According to RPBE//r2SCAN+rVV10, the reaction Hf(OCH3)* + 3 Cl* → Hf vacancy + HfCl3(OCH3)(g) at a top Hf atom (originally bonded to 4 O and 3 Cl) on Cl-covered monoclinic HfO2(-111), 9.2 Cl atoms/nm² (A = 1.31 nm² per surface cell) (remark: not checked against measurements; includes the strain of a crowded layer; may include a rearrangement of the surface) has a desorption energy (E_des) of the etch product of -2.13 eV.
At the LAK on r2SCAN geometries level, an O atom (bonded to 4 In; 3.48 Å from the defect) at an O vacancy holding one H (charge +1; as H on metal; the missing O was bonded to 2 In and 1 Ga; nearest metals Ga at 2.0 Å, In at 2.4 Å, In at 2.7 Å, In at 3.1 Å and In at 3.3 Å) in amorphous In-Ga-Zn oxide (In:Ga:Zn = 10:1:1) (remark: such values missed their lab check; a learned potential made the glass) shows a ¹⁷O quadrupole coupling constant (C_Q) of 2.64 MHz.
At the ωB97M-V//ωB97X-D3(BJ) level, gaseous CHF2Cl (name: chlorodifluoromethane) shows a ΔE for cation relaxation from the neutral equilibrium structure of -0.56 eV.
At the transition-state theory on rev-vdW-DF2//r2SCAN+rVV10 level, the reaction MoO2Cl2 → MoOCl2* + O* at a full inhibitor layer of butanethiol (bound by BuSH → C4H9S* + ½ H2; 6.1 per nm²) on clean (0001) surface of cobalt (A = 1.47 nm², P = 10 Pa) (remark: not checked against measurements; from a constrained structure, not a true saddle; the inhibitors move aside, over an unknown barrier; the top may be a constrained point on the way into the layer; with estimated vibrations) shows an Arrhenius activation energy of the reaction from the adsorbed state at 400 °C of 2.81 eV, a log10(k/s⁻¹) from the adsorbed state at 400 °C of -8.2, a decadic logarithm of the reverse reaction rate constant, k in s⁻¹, at 400 °C of 3.7 and a log10(forward TOF / s⁻¹) at 400 °C, without the back reaction of -18.2.
According to a collision-limit estimate on PBE0-D3(BJ), the gas-phase reaction Zn(iPrCp)2 → Zn(iPrCp) + iPrCp (remark: not checked against measurements) has a log10 of an upper bound on the high-pressure rate constant in s⁻¹ at 200 °C of -5.3, a log10 of an upper bound on the high-pressure rate constant in s⁻¹ at 300 °C of -0.6 and a log10 of an upper bound on the high-pressure rate constant in s⁻¹ at 400 °C of 2.8.
At the r2SCAN with HSE06 band edges level, Ru on Zr's site in ZrO2 (P42/nmc) (in the growth that favours it most, with chemical potentials relative to the elements of 0 eV for Ru and -7.57 eV for Zr) (remark: not checked against measurements) shows a defect formation energy ΔH_D,q (q = +4, E_F = E_V) of -5.08 eV, a defect formation energy ΔH_D,q (q = +3, E_F = E_V) of -3.37 eV, a defect formation energy ΔH_D,q (q = +2, E_F = E_V) of -2.41 eV, a defect formation energy ΔH_D,q (q = +1, E_F = E_V) of -0.89 eV, a defect formation energy ΔH_D,q (q = 0, E_F = E_V) of 1.68 eV and a defect formation energy ΔH_D,q (q = -1, E_F = E_V) of 4.93 eV.
At the RPBE//rev-vdW-DF2 level, the elementary step CHCO* + * → CHC* + O* on Ir(111) (remark: not checked against measurements) shows a ΔE of reaction with adsorbates at infinite separation of 0.95 eV.
According to RPBE at r2SCAN's lattice, B on Si's site next to interstitial H in alpha-quartz SiO2 (P3221) (charge 0, C1 symmetry, local vibrational mode: the highest of 7, mainly a stretch of O-H) has a harmonic vibrational wavenumber of 3653 cm⁻¹.